Calculated properties

PET-MAD-S 1.6 (machine-learned potential) run on ZnLiRbS₂ (space group I4̄m2, tetragonal) finished: elastic tensor component C44 = 13.83 GPa, polycrystalline Poisson's ratio ν (Hill average) = 0.233, vL (polycrystal) = 4.166 km/s, polycrystalline shear wave velocity = 2.459 km/s, θD^el = 290.8 K
MACE-MPA-0 (machine-learned potential) run on TaYBa₂O₆ (space group P4/mmm, tetragonal) finished: elastic tensor component C44 = 54.55 GPa, polycrystalline Poisson's ratio ν (Hill average) = 0.266, vL (polycrystal) = 5.716 km/s, polycrystalline shear wave velocity = 3.227 km/s, θD^el = 426.0 K
GAM run on B6PBi3Sb2 (space group P3m1) finished: elastic tensor component C44 = 73.07 GPa, polycrystalline Poisson's ratio ν (Hill average) = 0.153, vL (polycrystal) = 5.171 km/s, polycrystalline shear wave velocity = 3.309 km/s, θD^el = 410.1 K
SevenNet-0 (machine-learned potential) run on Co₆IrMo (space group P4/mmm, tetragonal) finished: elastic tensor component C44 = 112.1 GPa, polycrystalline Poisson's ratio ν (Hill average) = 0.379, vL (polycrystal) = 5.756 km/s, polycrystalline shear wave velocity = 2.539 km/s, θD^el = 377.3 K